Calculated properties

monoclinic TiO2(310) slab [C2/c]
functional: r2SCAN
surface energy γ: 0.69 J m-2
experiment: TiO2 (rutile, P42/mnm): mean surface energy 2.2 J/m² (surface enthalpy)

triclinic Cs10CrAs14O4I2(01-1) slab [P1], no spin
functional: r2SCAN+rVV10
remark: may be polar
surface energy γ: 0.21 J m-2

monoclinic NaSrNbVO6(102) slab [P21]
functional: r2SCAN
surface energy γ: 0.86 J m-2

BiCr2O5 [P212121], (011) surface
functional: r2SCAN
remark: may be polar
surface energy γ: 1.04 J m-2

orthorhombic Nb2BN(010) slab [Cmcm]
functional: r2SCAN
surface energy γ: 1.69 J m-2

Z-phase CrTaN [P4/nmm], (001) surface, no spin
functional: PBEsol
surface energy γ: 1.20 J m-2

Tc2MnB [Cmcm], (131) surface
functional: r2SCAN
surface energy γ: 2.82 J m-2

orthorhombic Ti4O(221) slab [Cmce]
functional: PBEsol
surface energy γ: 2.13 J m-2

monoclinic AgCuAl2S4(101) slab [Pc]
functional: r2SCAN
surface energy γ: 0.56 J m-2

tetragonal InSe(100) slab [P42/m]
functional: r2SCAN+rVV10
surface energy γ: 0.32 J m-2

orthorhombic TaPtCu(100) slab [Pnma]
functional: r2SCAN
surface energy γ: 1.89 J m-2

tetragonal CrGe2(101) slab [I4/mcm]
functional: r2SCAN
surface energy γ: 0.93 J m-2

rhombohedral In2Sb2S(11-20) slab [R-3m]
functional: r2SCAN+rVV10
remark: perhaps lowered by a distortion
surface energy γ: 0.25 J m-2

CoTiN [P4/nmm], (110) surface
functional: r2SCAN
surface energy γ: 1.84 J m-2

ZrTi3CrMn3Fe4 [Cm], (11-1) surface
functional: r2SCAN
surface energy γ: 2.33 J m-2

monoclinic ZrNb5C6(131) slab [C2/m]
functional: r2SCAN
surface energy γ: 1.59 J m-2